Computed values

* am-InGaZnO4, Ga atom (with a share of the trapped electrons; neighbours O at 1.93, 1.94, 2.07 and 2.31 Å; nearest metal Ga at 2.49 Å; 4.91 Å from the defect) at an O vacancy holding one H (charge -1; as H on metal; the missing O was bonded to 2 Ga and 1 Zn; nearest metals Ga at 1.9 Å, Zn at 2.1 Å, Ga at 2.7 Å, Ga at 3.1 Å and Zn at 3.4 Å): HSE06 on r²SCAN geometries (remark: such values missed their lab check; a learned potential made the glass; it may ionize in a larger cell; metals trap two of the electrons, and in HSE06 such forms are almost never as stable as charge +1; the sign means little, as η is near 1) ⁷¹Ga C_Q -18.4 MHz, quadrupole asymmetry parameter η 0.95
* amorphous In-Ga-Zn oxide (In:Ga:Zn = 2:1:1), Zn atom (bonded to 4 O; 3.91 Å from the defect) at an O vacancy holding two H (charge +2; as one H on metal and a hydroxyl; the missing O was bonded to 2 In and 2 Zn; nearest metals Zn at 1.9 Å, In at 2.2 Å, In at 2.2 Å, Zn at 2.6 Å and Zn at 3.5 Å): r²SCAN (remark: such values missed their lab check; a learned potential made the glass; the sign means little, as η is near 1) ⁶⁷Zn quadrupolar coupling constant C_Q -16.7 MHz, quadrupole asymmetry parameter η 0.97
* antipolar orthorhombic Pbca Hf0.5Zr0.5O2 with 3.12% uncompensated O vacancies on the O sites, zero stress, one Hf16Zr16O62 special quasirandom structure (SQS): r²SCAN+rVV10 effective coordination number around Hf 6.8, mean bond length at Hf sites 2.134 Å, effective coordination number around Zr 6.4, mean bond length at Zr sites 2.143 Å, effective coordination number around O 3.4, mean bond length at O sites 2.136 Å
* α-quartz SiO2 (P3221), Al on Si's site next to N on O's site, charge +1, spin 1/2, about C1 symmetry, nucleus: Si with 3 O at 1.59 to 1.63 Å and 1 N at 1.82 Å, 1.82 Å from the atom with the most spin: HSE06 (remark: the isotropic part lacks core polarization) isotropic part of the ²⁹Si hyperfine tensor 20.0 MHz, ²⁹Si anisotropic hyperfine parameter b (with A∥ = a + 2b) -1.14 MHz
* Hf0.5Zr0.5O2:Y (Pca2₁, 12.5% cation-site substitution, 3.12% of O sites vacant for charge balance), cell and ions relaxed to zero stress, single Hf14Zr14Y4O62 SQS cell, single-domain state, 1 along the long axis, 3 along P measured from the fluorite phase: LDA (remark: not checked against measurements; functionals disagree widely) d33 -1.9 pm/V, clamped-film piezoelectric coefficient d33,f along c -1.76 pm/V
* gaseous CoOI, name: iodooxocobalt: ωB97M-V//ωB97X-D3(BJ) (remark: not checked against measurements) electron affinity E(optimized neutral) − E(optimized anion) 3.02 eV
* Cl on a Ni site at the Σ5 (210)[001] symmetric tilt grain boundary of CaF2-type NiSi2, 1 solute atom per 1.30 nm²: RPBE (remark: not checked against measurements; a lower, rearranged form isn't counted; the cut leaves faces that lie above the crystal's plain ones) Rice-Wang change in work of separation per solute atom, solute at its most stable site on either fracture surface (negative if embrittling) -3.00 eV
* gaseous Co(EtCp)H, name: (ethylcyclopentadienyl)hydridocobalt: binary-encounter-Bethe (BEB) theory on Hartree-Fock orbitals with an ωB97M-V threshold (remark: not checked against measurements; its ionization threshold is unsure; Hartree-Fock's electronic state may differ from DFT's) electron-impact total ionization cross section (TICS) at 70 eV 18.6 Å², electron-impact total ionization cross section (TICS) at 100 eV 18.3 Å², electron-impact total ionization cross section (TICS) at 200 eV 14.9 Å², electron-impact total ionization cross section (TICS) at 500 eV 9.02 Å², electron-impact total ionization cross section (TICS) at 1000 eV 5.56 Å²
* the gas-phase reaction ZrH → Zr + H: PBE0-D3(BJ) (remark: spin-orbit coupling is treated only roughly; a ground state's spin is unsure) d(Zr-H) to the leaving ligand in the reactant 1.859 Å, Σ(Wiberg-Mayer bond orders) to the leaving ligand 0.90, relaxed bond force constant k_relaxed for the bond that dissociates 148 N/m, Bader charge of the leaving ligand in the reactant -0.57 e, unrelaxed electronic dissociation energy 283 kJ/mol
* W (110), bare, MoCl5 adsorbed on a full inhibitor layer of butylamine (bound by BuNH2 → C4H10N* + ½ H2; 6.1 per nm²), 1.48 nm² supercell, gas pressure 10 Pa: transition-state theory on rev-vdW-DF2//r²SCAN+rVV10 (remark: not checked against measurements; each molecule is taken to wait as the bound ion; the adsorbed precursor is ionized, so this holds only at about one per cell; with estimated vibrations) log10(equilibrium coverage) of the molecularly adsorbed species at 400 °C, as a fraction of sites and with reactions neglected -4.0
* reaction AlCl2Br(g) + e⁻ → AlClBr⁺(g) + Cl(g) + 2e⁻: PBE0-D3(BJ)//ωB97X-D3(BJ) (remark: not checked against measurements) thermochemical reaction threshold ΔE(0 K) 12.57 eV
* hafnium antimonide (HfSb2) (P4/nmm), structure optimized with r2SCAN: LAK + Boltzmann transport with a constant mean free path (remark: the same calculation in r2SCAN missed its lab check; may not be converged; so anisotropic that a polycrystal's value can lie far from the mean) n_H(295 K) from the magnitude of the mean Hall coefficient 1.60 ×10²² cm⁻³, Hall mobility per nm of mean free path at 295 K 2.03 cm²/Vs
* gas-phase reaction SiMe3(NHMe) → SiHMe3 + HN=CH2: transition-state theory on r²SCAN-D4//PBE0-D3(BJ) (remark: not checked against measurements) common logarithm of the unimolecular rate coefficient in the high-pressure limit (s⁻¹), 200 °C -23.5, common logarithm of the unimolecular rate coefficient in the high-pressure limit (s⁻¹), 300 °C -17.2, common logarithm of the unimolecular rate coefficient in the high-pressure limit (s⁻¹), 400 °C -12.8
* first intermediate in the aqueous cleavage of the Si-N bond of Si(OSiH3)3-NHSiH3 (a cluster model of silicon oxynitride) by F⁻, 3 further explicit waters, etchant at 1 mol/L, associative path; at this point: adduct: B3LYP-D4/C-PCM Si–N(leaving group) distance 1.753 Å
* perovskite CaTiO3 with 1 Ge for Ti in 8 formula units, stress-free, space group P-1: DD-PBE0 on r²SCAN+rVV10 geometries (remark: not checked against measurements) computed energy band gap 4.01 eV
* gas-phase dissociative electron attachment e⁻ + Hf(CF3)(OMe)3 → Hf(CF3)(OMe)2 + OCH3⁻: B2GP-PLYP-D3(BJ)//ωB97X-D3(BJ) (remark: not checked against measurements) thermochemical reaction threshold ΔE(0 K) 4.04 eV
* NH2 on fluorinated TiO2(101) (anatase) carrying 5.2 terminal F and 5.2 bridging F per square nanometre, not dissociated, surface concentration 0.86E14 cm-2: RPBE-D3//r²SCAN+rVV10 (remark: not checked against measurements) E_ads (negative for stable adsorption) -0.38 eV
* bare Cu2O(111) surface, ordered monolayer of the amine C10H6F17N (R-NH2 → RNH2*, R = 1H,1H,2H,2H-perfluorodecyl): BEEF-vdW on rev-vdW-DF2 geometries (remark: not checked against measurements; a non-stoichiometric surface may be more stable; a small difference, which magnifies errors; at one density or more, includes a rearrangement of the surface) energy change per molecule added on taking the packing density from 2.15 to 3.23 per nm² (negative if energy is released) -2.6 eV
* N(CH3)3 adsorbed on Ni(111): detailed balance with unit sticking on optB88-vdW//rev-vdW-DF2 (remark: the same calculation in rev-vdW-DF2 missed its lab check on binding energies) log10(k_des/s⁻¹) at 200 °C 5.0, log10(k_des/s⁻¹) at 300 °C 7.0, log10(k_des/s⁻¹) at 400 °C 8.4
* the gas-phase dissociative electron attachment e⁻ + CrF4 → CrF3⁻ + F: ωB97M-V//ωB97X-D3(BJ) (remark: not checked against measurements) thermochemical reaction threshold ΔE(0 K) 1.26 eV
* near-interfacial V_O in an amorphous HfO2/InGa3Zn2O8 bilayer, both layers amorphous, 2.6 Å into the amorphous InGa3Zn2O8 from interface 2, total charge 0, reaction: the O vacancy + H2 → 2 H on its cations: r²SCAN+rVV10 + transition-state theory with a kT/h prefactor (remark: one path at one site in one model; the H2 is bound to the site; not checked against measurements) common logarithm of the forward rate coefficient in s⁻¹, with zero-point correction, at 125 °C 9.5, common logarithm of the forward rate coefficient in s⁻¹, with zero-point correction, at 400 °C 11.1, zero-point-corrected log10 of the reverse reaction rate in s⁻¹ at 125 °C -1.1, zero-point-corrected log10 of the reverse reaction rate in s⁻¹ at 400 °C 4.9
* a-In–Ga–Zn–O with cation ratio In:Ga:Zn = 3:1:1, In atom (with a share of the trapped electrons; neighbours O at 2.04, 2.06, 2.17 and 2.36 Å; nearest metal Ga at 2.66 Å; 1.77 Å from the defect) at an O vacancy (charge 0; the missing O was bonded to 3 In and 1 Ga; nearest metals Ga at 1.6 Å, In at 1.8 Å, In at 2.4 Å, In at 2.7 Å and In at 3.4 Å): HSE06 ΔSCF on r²SCAN geometries (remark: not checked against measurements; a learned potential made the glass) In 3d BE shift vs. mean In BE of the defect-free film -0.20 eV
* α-Al2O3 (R-3c), Cl_{i} diffusion, path: the lowest for long-range travel, charge +1: HSE06 (remark: a rival form or path lies close; not checked against measurements) minimum eigenvalue of ΔP_ij = P_ij(saddle) − ⟨P_ij(ground state)⟩, averaged over orientations, P being the elastic dipole tensor (positive for expansion) -16.4 eV, middle principal value of the elastic dipole difference between the transition state and the orientational average of the ground state, positive for expansion -2.9 eV, max. principal value of the migration dipole tensor, transition state minus orientational average of the ground state (> 0 for expansion) 11.9 eV
* gaseous LaCl3(OMe2), name: trichloro(dimethyl ether)lanthanum: ωB97X-D3(BJ) zero-point energy correction 2.310 eV